Computed values

When TiCrCuAl in F-43m is calculated with PBEsol, the volume per atom is 13.2 Å3/atom.
We ran r²SCAN on Cr<sub>8</sub>B in Cmcm and found that its volume per atom is 12.1 Å3/atom.
When aluminum monoxycarbide in R-3m is calculated with HSE06, the theoretical smallest direct gap is 1.76 eV.
When V<sub>3</sub>Ti<sub>4</sub>N<sub>8</sub> in R-3m is calculated with r²SCAN, the magnetization M is 0.00 Bohr magnetons per atom.
We ran r²SCAN on BiTiRuO6 in P312 and found that its theoretical band gap is 0.80 eV.
We ran r²SCANh on Cu<sub>2</sub>NdO<sub>4</sub> in C2/c (remark: 4f moments left out) and found that its highest magnetic moment on any atom is 0.67 μ_B, its J<sub>s</sub> is 0.00 T and its energy of the lowest non-ferromagnetic order relative to the ferromagnetic state is -2 meV per magnetic atom.
When InMnSi in P-1 is calculated with r²SCAN (remark: the magnetic order is undecided), the highest magnetic moment on any atom is 2.79 μ_B, the J<sub>s</sub> is 0.48 T, the absolute spin polarisation at the Fermi level is 21 % and the energy of the lowest non-ferromagnetic order relative to the ferromagnetic state is 0.0 meV per magnetic atom.
When Pm3Ag2 in P4/mmm is calculated with r²SCAN, the volume per atom is 27.4 Å3/atom.